Simulation summary

According to PBEsol+DMFT, W7V2 (P-3m1) has a long-time d-shell moment in the paramagnet (maximum over sites) of 0.082 μ_B, a max. d-shell μ_inst of 1.790 μ_B and a quasiparticle mass renormalization of 1.072.

According to PBEsol+DMFT, MnFe3Ga4 (R3) has a long-time d-shell moment in the paramagnet (maximum over sites) of 2.611 μ_B and a max. d-shell μ_inst of 3.001 μ_B.

At the PBEsol+DMFT level, GdPd2Si2 (I4/mmm) shows a long-time d-shell moment in the paramagnet (maximum over sites) of 0.007 μ_B, a max. d-shell μ_inst of 0.754 μ_B and a quasiparticle mass renormalization of 1.013.

According to PBEsol+DMFT, Ru2O2BrF3 (C2) has a long-time d-shell moment in the paramagnet (maximum over sites) of 0.164 μ_B, a max. d-shell μ_inst of 1.450 μ_B and a quasiparticle mass renormalization of 1.233.